Relaxed structures from a DFT study of a W vacancy near the interface of amorphous Al2O3 on monolayer WSe2

They can include metastable forms and reference structures, such as a clean host or a free molecule. Learned potentials proposed many of the starting structures, and made any amorphous part.

A periodic cell (Al64H8O100Se32W15, charge +1, net moment 1 μB), relaxed in r2SCAN+rVV10:
219
Lattice="13.1978 0 0 0 11.4296 0 0 0 19.3007" pbc="T T T"
Se 5.858 9.628 1.418
Se 7.431 1.058 1.51
Se 2.43 3.84 1.547
Se 5.73 3.82 1.508
Se 7.389 6.725 1.502
Se 9.129 9.642 1.498
Se 0.782 1.041 1.613
Se 4.076 0.982 1.576
Se 10.717 1.063 1.586
Se 9.048 3.919 1.581
Se 12.338 3.947 1.63
Se 4.088 6.688 1.581
Se 0.825 6.79 1.63
Se 10.711 6.78 1.584
Se 12.349 9.635 1.587
Se 2.507 9.586 1.719
W 7.42 8.704 3.081
W 5.811 0.087 3.194
W 9.045 0.094 3.203
W 4.091 2.92 3.228
W 7.388 2.949 3.216
W 2.455 5.697 3.239
W 5.747 5.695 3.181
W 9.038 5.828 3.224
W 10.687 8.67 3.243
W 2.397 0.088 3.262
W 12.337 0.094 3.274
W 0.793 2.952 3.276
W 10.682 2.965 3.26
W 12.337 5.836 3.28
W 0.751 8.717 3.308
Se 4.112 6.775 4.737
Se 5.631 9.578 4.663
Se 7.329 6.803 4.813
Se 8.977 9.61 4.846
Se 4.119 0.988 4.882
Se 7.409 1.047 4.883
Se 10.659 1.049 4.912
Se 0.777 1.054 4.947
Se 5.738 3.863 4.91
Se 9.016 3.922 4.907
Se 12.33 3.918 4.946
Se 0.828 6.75 4.913
Se 10.665 6.778 4.93
Se 2.464 3.847 4.952
Se 2.37 9.614 4.965
Se 12.274 9.635 4.953
H 1.757 10.636 6.981
H 1.374 8.282 7.328
H 9.532 6.263 7.513
O 12.333 0.541 7.692
H 7.413 8.435 7.746
O 6.94 9.287 7.768
O 9.696 10.243 7.766
O 1.373 2.233 7.912
O 9.432 5.41 7.942
O 1.459 10.379 7.867
O 1.302 7.581 7.991
Al 10.613 0.38 8.1
O 6.833 6.075 8.108
O 4.198 7.46 8.115
O 9.071 1.1 8.218
O 6.579 0.386 8.278
O 11.607 3.175 8.327
O 7.04 3.345 8.31
O 12.016 5.948 8.335
O 4.256 1.884 8.393
O 12.117 8.925 8.355
Al 8.005 10.833 8.365
Al 12.946 2.139 8.46
O 4.361 4.681 8.524
Al 5.301 8.884 8.502
O 4.195 10.244 8.624
Al 12.978 10.523 8.625
Al 5.346 3.244 8.713
Al 12.843 7.337 8.74
Al 10.889 4.693 8.839
Al 7.91 4.923 8.81
Al 5.337 6.254 8.889
Al 5.026 0.361 8.984
Al 2.705 7.279 9.043
Al 2.58 1.966 9.072
Al 8.231 2.299 9.112
Al 10.542 9.397 9.059
Al 2.43 10.219 9.418
O 9.284 3.666 9.535
O 11.326 10.984 9.661
O 2.249 5.796 9.842
O 5.924 7.954 9.829
O 9.724 8.151 9.877
O 2.666 0.436 10.019
O 0.693 10.056 10.073
O 8.322 10.427 10.102
O 13.117 1.683 10.229
Al 3.552 4.567 10.183
O 2.857 8.605 10.237
O 2.438 3.135 10.432
O 5.25 3.325 10.531
O 0.057 7.366 10.495
O 7.69 1.684 10.638
O 4.865 5.865 10.646
O 5.062 0.568 10.728
O 7.553 4.975 10.655
O 10.61 5.454 10.658
Al 0.964 5.922 11.126
Al 8.479 8.904 11.123
Al 11.915 0.674 11.166
Al 9.191 4.391 11.246
O 0.022 4.397 11.273
Al 10.654 7.2 11.293
Al 13.132 9.155 11.406
Al 8.511 0.225 11.451
Al 6.1 1.757 11.55
Al 0.873 2.734 11.511
Al 5.708 7.609 11.511
Al 5.976 4.695 11.589
Al 3.48 0.546 11.669
O 10.194 0.872 11.662
O 11.405 8.806 11.713
O 9.035 7.399 11.981
Al 2.94 8.581 12.031
O 6.852 8.877 12.035
O 10.396 3.417 12.164
Al 11.684 4.665 12.185
O 12.581 10.776 12.27
O 3.551 10.292 12.411
O 1.824 0.957 12.548
O 1.996 6.168 12.48
O 9.026 10.035 12.492
O 7.016 0.384 12.562
O 6.56 3.234 12.648
O 6.403 6.297 12.645
O 1.258 8.803 12.574
O 12.511 1.791 12.653
O 11.623 6.418 12.673
O 4.349 7.733 12.656
O 4.269 1.828 12.803
O 4.476 4.712 13.033
O 1.759 3.41 13.072
O 8.707 5.049 13.128
Al 10.785 9.951 13.082
Al 10.546 1.868 13.235
Al 8.064 6.689 13.173
Al 0.274 0.451 13.49
Al 7.33 9.598 13.619
Al 2.603 5.065 13.716
O 8.692 2.149 13.796
O 12.181 4.234 13.843
Al 4.973 6.411 13.821
Al 2.703 1.908 13.898
Al 5.157 3.158 13.921
Al 7.903 3.711 13.886
O 10.758 0.031 14.064
Al 7.467 0.947 14.15
Al 3.909 10.324 14.141
Al 11.775 7.016 14.305
Al 1.14 8.923 14.312
Al 0.453 3.509 14.379
O 7.86 7.978 14.366
O 10.943 8.64 14.389
O 5.54 9.908 14.638
O 0.455 10.502 14.73
O 3.536 6.144 14.846
O 7.892 10.82 14.804
O 3.291 0.407 14.874
O 0.9 1.818 14.865
O 6.101 1.76 14.937
O 6.521 4.264 14.867
O 2.841 9.051 14.864
O 10.953 2.271 14.998
O 3.625 3.151 14.963
O 1.376 4.869 15.046
O 0.18 7.592 14.971
Al 11.182 4.014 15.338
O 11.08 5.901 15.505
O 5.819 6.901 15.473
Al 10.602 0.6 15.748
O 9.392 4.138 15.953
Al 7.535 7.59 16.109
Al 10.533 8.898 16.132
O 12.777 3.57 16.267
O 8.929 1.155 16.435
Al 4.365 6.388 16.36
Al 5.73 10.102 16.418
O 9.382 7.659 16.549
Al 3.179 0.48 16.646
O 12.204 0.471 16.567
Al 6.596 4.66 16.568
O 9.893 10.428 16.557
Al 0.161 10.526 16.557
Al 8.202 10.863 16.557
Al 6.048 1.722 16.709
Al 0.232 1.804 16.655
Al 3.593 3.447 16.721
Al 0.864 4.785 16.722
Al 9.631 5.888 16.696
Al 2.996 8.918 16.681
Al 0.152 7.761 16.792
O 7.149 9.172 16.842
O 7.742 5.933 16.913
O 12.118 9.025 16.912
Al 8.937 2.779 17.028
O 4.824 4.753 17.009
O 1.311 9.127 17.034
O 4.032 10.347 16.984
O 6.561 0.11 17.099
O 1.474 0.468 17.094
O 4.297 1.833 17.174
O 7.123 3.062 17.273
O 2.016 3.63 17.389
O 3.709 7.557 17.383
O 0.331 6.224 17.506
O 10.201 2.83 18.246
O 10.476 5.449 18.191
H 11.399 5.739 18.191
H 11.75 2.332 18.349
O 12.753 2.143 18.414
H 10.396 3.795 18.392
H 13.139 2.915 18.852

A periodic cell (Al64H8O100Se32W15, charge +1, net moment 1 μB), relaxed in r2SCAN+rVV10:
219
Lattice="13.1978 0 0 0 11.4296 0 0 0 19.3007" pbc="T T T"
Se 5.952 9.72 1.413
Se 7.536 1.157 1.488
Se 2.542 3.942 1.52
Se 5.845 3.916 1.482
Se 4.217 6.769 1.518
Se 7.507 6.827 1.477
Se 9.232 9.744 1.475
Se 0.891 1.145 1.594
Se 4.182 1.083 1.562
Se 10.82 1.161 1.571
Se 9.154 4.019 1.562
Se 12.447 4.046 1.6
Se 0.937 6.899 1.606
Se 10.821 6.88 1.555
Se 12.452 9.744 1.562
Se 2.62 9.693 1.708
W 5.862 5.799 3.147
W 7.533 8.8 3.067
W 5.918 0.19 3.176
W 9.148 0.194 3.184
W 4.202 3.026 3.206
W 7.496 3.049 3.196
W 10.791 3.067 3.237
W 2.583 5.806 3.203
W 9.15 5.928 3.202
W 10.794 8.771 3.217
W 2.499 0.201 3.256
W 12.443 0.2 3.256
W 0.9 3.059 3.25
W 12.443 5.936 3.251
W 0.863 8.838 3.277
Se 5.739 9.678 4.642
Se 4.226 6.907 4.685
Se 7.44 6.9 4.791
Se 9.087 9.711 4.827
Se 4.228 1.097 4.867
Se 7.515 1.149 4.867
Se 0.876 1.169 4.935
Se 10.763 1.153 4.892
Se 2.574 3.958 4.922
Se 5.847 3.974 4.885
Se 9.126 4.022 4.885
Se 12.438 4.022 4.923
Se 0.95 6.866 4.86
Se 10.776 6.879 4.908
Se 12.382 9.737 4.929
Se 2.463 9.749 4.966
H 1.736 10.446 6.938
H 1.364 7.425 7.055
H 9.502 6.248 7.529
O 12.3 0.515 7.693
H 7.384 8.402 7.751
O 6.909 9.253 7.765
O 9.666 10.214 7.777
O 1.342 2.239 7.92
O 9.402 5.388 7.942
O 1.439 10.401 7.865
O 1.274 7.509 8.018
Al 10.587 0.35 8.12
O 6.803 6.045 8.104
O 4.162 7.418 8.123
O 9.044 1.074 8.216
O 6.551 0.358 8.274
O 11.579 3.152 8.32
O 7.012 3.316 8.31
O 11.977 5.928 8.327
O 4.227 1.85 8.393
O 12.082 8.893 8.356
Al 7.974 10.802 8.367
Al 12.916 2.113 8.461
O 4.335 4.645 8.531
Al 5.269 8.846 8.502
O 4.172 10.209 8.62
Al 12.966 10.481 8.597
Al 5.318 3.208 8.713
Al 12.811 7.309 8.747
Al 10.86 4.667 8.835
Al 7.882 4.895 8.81
Al 5.308 6.217 8.89
Al 4.996 0.327 8.982
Al 2.547 1.93 9.07
Al 8.204 2.27 9.112
Al 2.678 7.236 9.069
Al 10.516 9.369 9.069
Al 2.396 10.186 9.394
O 9.257 3.638 9.533
O 11.295 10.957 9.668
O 5.897 7.925 9.829
O 2.252 5.754 9.892
O 9.689 8.122 9.879
O 2.641 0.399 10.016
O 0.66 10.034 10.066
O 8.286 10.399 10.105
O 13.086 1.66 10.231
Al 3.543 4.517 10.203
O 2.821 8.578 10.237
O 2.419 3.09 10.443
O 5.222 3.296 10.535
O 0.052 7.34 10.491
O 7.662 1.658 10.639
O 4.856 5.834 10.65
O 5.035 0.539 10.727
O 7.531 4.947 10.656
O 10.584 5.427 10.657
Al 0.945 5.893 11.144
Al 8.446 8.875 11.124
Al 11.888 0.643 11.163
Al 9.167 4.362 11.245
O -0.001 4.369 11.277
Al 10.62 7.171 11.295
Al 13.108 9.131 11.4
Al 8.483 0.197 11.452
Al 0.85 2.704 11.51
Al 5.68 7.573 11.509
Al 6.071 1.726 11.552
Al 5.958 4.667 11.591
Al 3.45 0.517 11.665
O 10.165 0.844 11.663
O 11.38 8.775 11.705
O 9.005 7.371 11.985
Al 2.914 8.563 12.03
O 6.821 8.845 12.038
O 10.371 3.389 12.165
Al 11.66 4.636 12.186
O 12.548 10.745 12.273
O 3.529 10.267 12.414
O 1.946 6.151 12.516
O 8.999 10.005 12.492
O 6.989 0.355 12.563
O 1.795 0.927 12.55
O 6.533 3.206 12.649
O 1.232 8.786 12.572
O 12.481 1.76 12.657
O 6.376 6.267 12.652
O 11.596 6.389 12.672
O 4.317 7.702 12.652
O 4.242 1.799 12.804
O 4.443 4.684 13.034
O 1.732 3.381 13.077
O 8.68 5.02 13.131
Al 10.761 9.924 13.078
Al 10.521 1.838 13.235
Al 8.036 6.66 13.178
Al 0.245 0.421 13.491
Al 7.302 9.569 13.62
Al 2.572 5.037 13.727
O 8.665 2.121 13.799
O 12.155 4.208 13.845
Al 4.942 6.383 13.823
Al 2.675 1.879 13.898
Al 5.127 3.13 13.921
Al 7.875 3.683 13.887
O 10.73 0.002 14.066
Al 3.882 10.298 14.144
Al 7.439 0.919 14.151
Al 11.75 6.988 14.304
Al 1.113 8.893 14.31
Al 0.426 3.48 14.382
O 7.832 7.95 14.37
O 10.918 8.611 14.386
O 5.512 9.879 14.641
O 0.427 10.472 14.733
O 7.863 10.792 14.806
O 3.262 0.38 14.877
O 6.072 1.732 14.937
O 0.87 1.788 14.869
O 6.493 4.237 14.868
O 3.509 6.115 14.853
O 2.813 9.024 14.866
O 10.925 2.243 15
O 3.597 3.123 14.965
O 0.154 7.564 14.973
O 1.35 4.835 15.057
Al 11.155 3.987 15.339
O 11.054 5.875 15.507
O 5.792 6.872 15.478
Al 10.574 0.572 15.748
O 9.366 4.113 15.955
Al 7.506 7.563 16.112
Al 10.506 8.87 16.128
O 12.746 3.541 16.273
O 8.903 1.127 16.439
Al 4.339 6.361 16.365
Al 5.702 10.075 16.42
O 9.353 7.633 16.549
O 12.175 0.441 16.57
Al 3.149 0.453 16.648
Al 6.567 4.634 16.569
O 9.865 10.399 16.557
Al 0.133 10.496 16.558
Al 8.175 10.836 16.559
Al 6.019 1.695 16.709
Al 0.202 1.774 16.656
Al 3.564 3.42 16.724
Al 0.834 4.755 16.73
Al 9.605 5.863 16.698
Al 2.968 8.891 16.683
Al 0.124 7.732 16.794
O 7.12 9.145 16.846
O 7.715 5.905 16.919
O 12.089 8.996 16.912
Al 8.908 2.752 17.025
O 4.796 4.725 17.014
O 1.282 9.098 17.04
O 4.004 10.32 16.987
O 6.533 0.083 17.101
O 1.444 0.439 17.097
O 4.268 1.806 17.176
O 7.094 3.035 17.272
O 1.988 3.602 17.399
O 3.681 7.531 17.387
O 0.3 6.195 17.512
O 10.17 2.812 18.245
O 10.454 5.434 18.196
H 11.38 5.718 18.182
H 11.72 2.309 18.346
O 12.722 2.119 18.417
H 10.369 3.777 18.384
H 13.106 2.898 18.843

A periodic cell (Al64H8O100Se32W15, charge +3, net moment 1 μB), relaxed in r2SCAN+rVV10:
219
Lattice="13.1978 0 0 0 11.4296 0 0 0 19.3007" pbc="T T T"
Se 8.845 9.709 1.542
Se 12.049 9.704 1.549
Se 0.53 1.109 1.603
Se 3.849 1.064 1.641
Se 7.204 1.145 1.564
Se 10.461 1.123 1.617
Se 2.2 3.904 1.563
Se 5.485 3.912 1.566
Se 8.798 3.984 1.619
Se 12.09 3.985 1.639
Se 0.557 6.822 1.612
Se 7.124 6.821 1.603
Se 10.436 6.83 1.6
Se 2.15 9.675 1.693
Se 5.529 9.691 1.697
Se 3.836 6.855 1.789
W 7.268 8.765 3.244
W 12.11 0.138 3.281
W 2.109 0.202 3.293
W 5.62 0.219 3.272
W 8.8 0.153 3.267
W 0.559 3.015 3.296
W 3.843 3.014 3.291
W 7.14 3.025 3.283
W 10.445 3.026 3.289
W 2.152 5.716 3.277
W 5.534 5.733 3.278
W 8.796 5.888 3.283
W 12.079 5.887 3.284
W 10.447 8.73 3.27
W 0.41 8.759 3.259
Se 3.84 6.856 4.749
Se 2.226 9.61 4.757
Se 5.533 9.67 4.805
Se 3.864 1.054 4.933
Se 10.452 1.11 4.94
Se 0.556 6.823 4.923
Se 7.115 6.846 4.931
Se 0.514 1.119 4.984
Se 7.2 1.132 4.986
Se 2.201 3.912 5.021
Se 5.492 3.921 5.005
Se 8.794 3.98 4.96
Se 12.091 3.982 4.971
Se 10.44 6.835 4.962
Se 8.822 9.693 4.953
Se 12.057 9.695 4.985
H 1.838 11.025 7.262
H 1.44 8.435 7.458
H 9.615 6.29 7.589
O 12.38 0.487 7.676
H 7.473 8.306 7.824
O 7.013 9.166 7.771
O 9.763 10.187 7.761
O 1.45 2.058 7.857
O 9.511 5.394 7.918
O 1.374 7.585 7.93
O 1.547 10.325 7.861
Al 10.668 0.32 8.122
O 6.898 6.029 8.071
O 4.28 7.383 8.073
O 6.605 0.25 8.19
O 9.126 1.051 8.195
O 11.718 3.167 8.282
O 7.133 3.289 8.27
O 12.094 5.925 8.267
O 12.197 8.902 8.329
O 4.332 1.803 8.353
Al 13.018 2.082 8.447
Al 8.062 10.761 8.365
O 4.448 4.597 8.45
Al 5.37 8.802 8.52
Al 5.435 3.162 8.681
Al 12.918 7.311 8.707
O 4.248 10.138 8.681
Al 13.053 10.493 8.653
Al 10.976 4.673 8.82
Al 7.985 4.886 8.784
Al 5.408 6.181 8.886
Al 5.084 0.276 8.975
Al 2.657 1.871 9.049
Al 2.769 7.182 8.97
Al 8.34 2.278 9.104
Al 10.622 9.347 9.058
O 9.381 3.646 9.511
Al 2.512 10.1 9.533
O 2.272 5.684 9.73
O 11.396 10.94 9.662
O 5.978 7.86 9.842
O 9.79 8.106 9.861
O 2.736 0.363 10.004
Al 3.611 4.477 10.093
O 0.761 9.974 10.084
O 8.39 10.393 10.094
O 13.183 1.624 10.201
O 2.877 8.41 10.258
O 2.495 3.067 10.374
O 5.325 3.271 10.488
O 0.103 7.295 10.465
O 7.754 1.645 10.597
O 7.615 4.938 10.614
O 10.696 5.437 10.634
O 4.856 5.775 10.602
O 5.142 0.544 10.699
Al 1.007 5.837 11.02
Al 8.563 8.888 11.134
Al 11.972 0.655 11.169
Al 9.262 4.386 11.229
O 0.097 4.34 11.266
Al 10.731 7.177 11.288
Al 8.575 0.202 11.443
Al 13.184 9.134 11.435
Al 6.165 1.738 11.517
Al 0.965 2.646 11.513
Al 6.021 4.677 11.546
Al 5.766 7.669 11.545
O 10.253 0.862 11.646
Al 3.565 0.496 11.659
O 11.46 8.793 11.697
O 9.112 7.386 11.979
Al 2.806 7.977 12.035
O 6.924 8.9 12.028
O 10.459 3.405 12.146
Al 11.753 4.642 12.174
O 2.147 6.231 12.339
O 12.65 10.76 12.27
O 3.592 10.301 12.364
O 7.084 0.383 12.544
O 1.856 1.017 12.492
O 9.099 10.032 12.486
O 12.565 1.781 12.629
O 6.621 3.224 12.61
O 6.474 6.293 12.595
O 1.281 8.723 12.592
O 11.702 6.402 12.666
O 4.415 7.69 12.689
O 4.334 1.83 12.772
O 1.847 3.45 13.038
O 4.545 4.7 13.015
O 8.772 5.036 13.098
Al 10.846 9.948 13.083
Al 10.608 1.864 13.229
Al 8.131 6.677 13.162
Al 0.334 0.46 13.482
Al 7.365 9.597 13.632
Al 2.715 5.043 13.681
O 8.758 2.149 13.795
Al 7.948 3.7 13.833
O 12.247 4.222 13.826
Al 5.089 6.368 13.829
Al 2.781 1.896 13.867
Al 5.219 3.136 13.89
Al 3.957 10.27 14.05
O 10.827 0.034 14.059
Al 7.526 0.947 14.129
Al 11.851 7.018 14.298
Al 1.203 8.95 14.317
Al 0.535 3.532 14.351
O 7.913 7.967 14.356
O 11.016 8.64 14.382
O 5.6 9.89 14.604
O 0.52 10.525 14.729
O 3.348 0.382 14.828
O 0.969 1.835 14.832
O 6.591 4.277 14.83
O 3.615 6.135 14.817
O 7.95 10.829 14.8
O 6.164 1.768 14.914
O 3.684 3.153 14.936
O 2.898 9.033 14.867
O 11.027 2.273 14.994
O 1.44 4.92 14.984
O 0.25 7.609 14.979
Al 11.257 4.019 15.328
O 11.166 5.907 15.509
O 5.897 6.872 15.48
Al 10.667 0.607 15.745
O 9.505 4.147 16.001
Al 7.612 7.591 16.109
Al 10.605 8.905 16.123
O 12.872 3.593 16.241
Al 4.422 6.387 16.349
Al 5.793 10.114 16.378
O 9.011 1.167 16.463
Al 6.665 4.68 16.535
O 9.455 7.666 16.547
O 9.958 10.432 16.547
Al 8.269 10.876 16.549
Al 3.244 0.477 16.595
O 12.268 0.488 16.579
Al 0.291 1.822 16.62
Al 0.229 10.545 16.556
Al 6.111 1.732 16.686
Al 3.667 3.453 16.695
Al 0.951 4.831 16.674
Al 9.719 5.896 16.708
Al 3.064 8.923 16.67
Al 0.221 7.784 16.792
O 7.205 9.177 16.831
O 7.825 5.934 16.919
O 12.185 9.045 16.917
Al 8.998 2.794 17.047
O 4.895 4.754 16.993
O 4.101 10.351 16.975
O 6.624 0.119 17.085
O 1.541 0.502 17.081
O 4.357 1.835 17.148
O 1.38 9.152 17.053
O 7.179 3.076 17.254
O 2.103 3.698 17.372
O 3.758 7.55 17.379
O 0.406 6.242 17.506
O 10.57 5.505 18.231
H 11.505 5.754 18.175
H 11.792 2.397 18.34
O 10.202 2.876 18.337
O 12.798 2.235 18.399
H 10.409 3.843 18.445
H 13.174 3.066 18.719

A periodic cell (Al64H8O100Se32W15, charge +3, net moment 1 μB), relaxed in r2SCAN+rVV10:
219
Lattice="13.1978 0 0 0 11.4296 0 0 0 19.3007" pbc="T T T"
Se 7.213 1.152 1.55
Se 8.848 9.704 1.536
Se 12.074 9.692 1.547
Se 0.54 1.089 1.601
Se 3.85 1.069 1.635
Se 10.47 1.114 1.614
Se 2.191 3.885 1.564
Se 5.482 3.909 1.568
Se 8.796 3.985 1.612
Se 12.09 3.977 1.634
Se 0.559 6.812 1.615
Se 7.107 6.821 1.595
Se 10.433 6.826 1.594
Se 3.814 6.788 1.741
Se 5.528 9.73 1.665
Se 2.234 9.641 1.761
W 7.243 8.769 3.224
W 12.12 0.124 3.278
W 2.122 0.21 3.302
W 5.628 0.243 3.264
W 8.8 0.15 3.257
W 0.554 2.995 3.294
W 3.841 3.003 3.29
W 7.142 3.022 3.277
W 10.444 3.023 3.283
W 2.153 5.696 3.281
W 5.503 5.74 3.273
W 8.786 5.89 3.274
W 12.076 5.878 3.281
W 0.426 8.741 3.267
W 10.455 8.725 3.262
Se 2.274 9.592 4.742
Se 3.811 6.769 4.818
Se 5.494 9.684 4.761
Se 3.872 1.058 4.94
Se 10.453 1.103 4.93
Se 0.551 6.806 4.926
Se 7.098 6.853 4.915
Se 8.812 9.686 4.934
Se 0.513 1.105 4.987
Se 7.21 1.135 4.982
Se 2.19 3.888 5.021
Se 5.493 3.919 4.997
Se 8.791 3.984 4.953
Se 12.085 3.974 4.968
Se 10.431 6.832 4.954
Se 12.066 9.685 4.983
H 1.722 11.223 7.268
H 1.445 8.389 7.37
H 9.602 6.299 7.6
O 12.351 0.513 7.659
O 6.993 9.204 7.736
O 9.745 10.198 7.747
H 7.451 8.343 7.787
O 1.503 10.428 7.779
O 1.443 2.048 7.852
O 9.505 5.4 7.925
O 1.382 7.622 7.958
Al 10.647 0.331 8.113
O 6.9 6.038 8.074
O 4.268 7.417 8.079
O 6.608 0.289 8.194
O 9.109 1.063 8.192
O 11.721 3.193 8.269
O 7.113 3.305 8.283
O 12.086 5.95 8.264
O 12.178 8.907 8.305
O 4.323 1.844 8.36
Al 13.006 2.097 8.438
Al 8.05 10.776 8.357
O 4.432 4.639 8.485
Al 5.351 8.845 8.495
O 4.232 10.2 8.582
Al 13.018 10.504 8.617
Al 5.417 3.203 8.703
Al 12.917 7.328 8.712
Al 10.977 4.69 8.819
Al 7.982 4.892 8.793
Al 5.407 6.215 8.874
Al 5.078 0.312 8.954
Al 2.775 7.25 9.016
Al 10.603 9.35 9.041
Al 2.651 1.918 9.054
Al 8.315 2.28 9.107
Al 2.48 10.178 9.394
O 9.371 3.638 9.509
O 11.384 10.944 9.643
O 2.297 5.76 9.783
O 5.981 7.91 9.812
O 9.786 8.105 9.853
O 2.726 0.391 9.994
O 0.755 9.992 10.026
Al 3.607 4.536 10.144
O 8.383 10.387 10.083
O 13.175 1.644 10.192
O 2.926 8.566 10.213
O 2.482 3.108 10.375
O 5.306 3.285 10.508
O 0.114 7.332 10.465
O 7.737 1.636 10.601
O 7.62 4.935 10.625
O 10.692 5.432 10.626
O 4.916 5.82 10.616
O 5.124 0.519 10.694
Al 1.031 5.891 11.094
Al 8.553 8.871 11.118
Al 11.977 0.653 11.159
Al 9.268 4.375 11.226
O 0.092 4.366 11.251
Al 10.729 7.171 11.281
Al 8.572 0.192 11.436
Al 13.196 9.124 11.392
Al 6.148 1.716 11.53
Al 0.934 2.697 11.497
Al 5.783 7.59 11.504
O 10.254 0.852 11.637
Al 6.032 4.662 11.566
Al 3.546 0.495 11.65
O 11.467 8.785 11.688
O 9.11 7.368 11.968
Al 2.999 8.517 12.016
O 6.925 8.853 12.019
O 10.469 3.394 12.142
Al 11.761 4.637 12.173
O 12.659 10.753 12.239
O 2.091 6.153 12.428
O 3.609 10.245 12.387
O 7.078 0.355 12.541
O 1.893 0.935 12.517
O 9.096 10.013 12.475
O 12.588 1.771 12.619
O 6.624 3.199 12.618
O 6.478 6.267 12.617
O 4.425 7.701 12.644
O 1.318 8.768 12.554
O 11.696 6.391 12.658
O 4.346 1.789 12.77
O 1.836 3.388 13.044
O 4.551 4.682 13.015
O 8.779 5.018 13.103
Al 10.85 9.923 13.07
Al 10.61 1.848 13.22
Al 8.136 6.66 13.161
Al 0.344 0.427 13.469
Al 7.393 9.571 13.611
Al 2.682 5.049 13.683
O 8.761 2.122 13.786
Al 7.957 3.678 13.835
O 12.256 4.211 13.829
Al 5.056 6.379 13.807
Al 2.777 1.88 13.869
Al 5.226 3.128 13.902
O 10.839 0.011 14.042
Al 7.527 0.922 14.126
Al 3.977 10.288 14.115
Al 11.851 6.989 14.293
Al 1.207 8.901 14.292
Al 0.533 3.491 14.355
O 7.932 7.952 14.354
O 11.019 8.614 14.372
O 5.612 9.88 14.616
O 0.523 10.48 14.714
O 3.356 0.376 14.845
O 0.964 1.794 14.839
O 6.602 4.236 14.842
O 3.612 6.121 14.825
O 2.907 9.022 14.847
O 7.96 10.804 14.792
O 6.166 1.735 14.918
O 3.695 3.117 14.942
O 11.033 2.249 14.983
O 1.455 4.853 15.015
O 0.256 7.569 14.961
Al 11.262 3.994 15.329
O 11.168 5.883 15.509
O 5.901 6.862 15.463
Al 10.673 0.578 15.73
O 9.509 4.117 16.002
Al 7.614 7.566 16.1
Al 10.608 8.873 16.114
O 12.864 3.554 16.254
Al 4.438 6.365 16.343
Al 5.804 10.085 16.393
O 9.021 1.139 16.455
Al 6.672 4.646 16.541
O 9.458 7.638 16.545
O 9.966 10.403 16.534
Al 0.231 10.504 16.539
Al 8.278 10.849 16.541
O 12.27 0.448 16.568
Al 3.246 0.46 16.615
Al 0.287 1.782 16.622
Al 6.116 1.704 16.689
Al 3.669 3.429 16.698
Al 0.952 4.781 16.694
Al 9.72 5.87 16.708
Al 3.07 8.893 16.659
Al 0.227 7.742 16.777
O 7.217 9.15 16.834
O 7.824 5.908 16.915
O 12.192 9.005 16.904
Al 9.004 2.764 17.048
O 4.901 4.73 16.992
O 1.387 9.111 17.035
O 4.104 10.327 16.966
O 6.635 0.092 17.091
O 1.54 0.463 17.085
O 4.364 1.81 17.16
O 7.187 3.044 17.263
O 2.108 3.651 17.395
O 3.784 7.535 17.374
O 0.411 6.207 17.504
O 10.567 5.477 18.232
H 11.503 5.727 18.178
H 11.783 2.359 18.341
O 10.205 2.847 18.339
O 12.789 2.185 18.403
H 10.412 3.814 18.445
H 13.169 3.012 18.73
